Calculated properties

Formula & Symmetry & Theory & Remark & Result & experimental value \\
\hline
lithium fluoride (LiF) & Fm$\bar{3}$m & HSE06 & - & calculated bandgap energy 11.8 eV & band gap 14.0 eV \\
Ccce AuSn$_4$(010) grown on P2$_1$/c ZrO$_2$(11$\bar{1}$) & - & r2SCAN+rVV10 & this method failed a lab check: work of separation & interfacial work of separation 0.57 J/m² & - \\
P$\bar{4}$m2 AlInAs$_2$(100) [zincblende (110)]/F$\bar{4}$3m CdS(110) heterojunction & - & HSE06 & not checked against measurements & hole barrier from AlInAs$_2$ into CdS 1.43 eV; electron barrier from CdS into AlInAs$_2$ 0.74 eV & - \\
Pnma Ca$_3$SiO(110)/P6$_3$/mmc MoS$_2$(0001) heterojunction & - & r2SCAN+rVV10 with HSE06 band edges & - & hole barrier from Ca$_3$SiO into MoS$_2$ 1.29 eV; electron barrier from MoS$_2$ into Ca$_3$SiO 0.39 eV & - \\
arsenene/SnSe$_2$ vdW heterojunction & - & r2SCAN+rVV10 with HSE06 band edges & - & electron barrier from SnSe$_2$ into arsenene 1.477 eV & - \\
Pnma TiSi(110) on C2/c Al2Ge2O7(100) & - & r2SCAN+rVV10 with HSE06 band edges & this method failed a lab check: a barrier's change between two metals on one substrate & n-type Schottky barrier height 1.39 eV; p-type Schottky barrier height 4.27 eV & - \\
crystalline W3HfC4 on amorphous Al2O3 with 4.5 O/nm² between them & - & r²SCAN & a learned potential made the glass; this method failed its lab check & metal gate effective work function 4.475 eV & - \\
SiGe(001) contacted by YZn & - & r2SCAN with HSE06 band edges & this method failed its lab check & n-type Schottky barrier height 0.54 eV; p-type Schottky barrier height 0.50 eV & - \\
Fd-3m SrPd2(111) on P63/mmc MoSe2(0001) & - & r2SCAN+rVV10 & this method failed a lab check: work of separation & interfacial work of separation 1.12 J/m² & - \\
R$\bar{3}$m Y$_2$C(10$\bar{1}$4)/I4/mmm Ca$_4$Bi$_2$O(001) interface & - & r2SCAN+rVV10 with HSE06 band edges & this method failed a lab check: a barrier's change between two metals on one substrate & n-type Schottky barrier height 0.19 eV; p-type Schottky barrier height 0.73 eV & - \\
RuAl(110) bonded to zircon-structured ZrSiO$_4$(100) & - & r2SCAN+rVV10 & this method failed its lab check & interfacial work of separation 1.03 J/m²; W$_{ad}$ (capped at 2γ_metal) 1.03 J/m²; Young's contact angle 128 degrees & - \\
I$\bar{4}$2d ZnGeP$_2$(101) grown on R3m BaTiO$_3$(11$\bar{2}$0) & - & r2SCAN+rVV10 & - & interfacial work of separation 0.94 J/m²; shortest interfacial contact distance 1.92 Å; interface dipole 0.99 eV & - \\
diamond(001) contacted by NiB & - & r2SCAN with HSE06 band edges & this method failed its lab check & n-type Schottky barrier height 4.32 eV; p-type Schottky barrier height 0.98 eV & - \\
Y impurity in HCP Co at T = 650 K & - & r²SCAN & - & Gibbs free energy of grain boundary segregation -1.470 eV; segregation energy at the most favorable site -1.341 eV; solute misfit volume 15.022 Å³ & - \\
Pd(111) bonded to Ga$_2$O$_3$(100) (β-gallia type) & - & r2SCAN+rVV10 with HSE06 band edges & - & n-type Schottky barrier height 1.07 eV & Pd on Ga2O3 (β): Schottky barrier for electrons 1.28 eV (single crystal, (010) face, 300 K, C-V) \\
In$_{0.125}$Al$_{0.875}$As$_{0.6875}$P$_{0.3125}$/In$_x$Ga$_{1-x}$As (x = 0.25) heterojunction, coherently strained to (001)-oriented AlP$_{0.625}$Sb$_{0.375}$ & - & HSE06+SOC & - & electron barrier from In$_{0.125}$Al$_{0.875}$As$_{0.6875}$P$_{0.3125}$ into In$_{0.25}$Ga$_{0.75}$As -0.371 eV; hole barrier from In$_{0.125}$Al$_{0.875}$As$_{0.6875}$P$_{0.3125}$ into In$_{0.25}$Ga$_{0.75}$As -0.596 eV; calculated band gap E$_g$ of In$_{0.125}$Al$_{0.875}$As$_{0.6875}$P$_{0.3125}$ 1.870 eV; calculated band gap E$_g$ of In$_{0.25}$Ga$_{0.75}$As 0.904 eV & - \\